Task: estimate the r2SCAN+rVV10 result for Fm-3m SrO(100) deposited on R-3m CdCN2(01-12), lattice match 2.
Answer: work of separation per unit area 0.861 J m-2, shortest interfacial contact distance 2.30 Å and interfacial dipole energy -1.43 eV

Task: estimate the r2SCAN+rVV10 result for I-42d AgInTe2(110) deposited on P42/mnm SnO2(100).
Answer: work of separation per unit area 0.720 J m-2, shortest interfacial contact distance 2.15 Å and interfacial dipole energy -1.19 eV

Task: estimate the r2SCAN with HSE06 band edges result for a-HfO2 with a NbRh overlayer (remark: a learned potential made the glass; doubtful).
Answer: φBp 3.97 eV

Task: estimate the r2SCAN+rVV10 result for P21/c Sr2B2O5(100) deposited on Fd-3m Si(110), lattice match 2.
Answer: work of separation per unit area 1.18 J m-2, shortest interfacial contact distance 1.72 Å and interfacial dipole energy -3.13 eV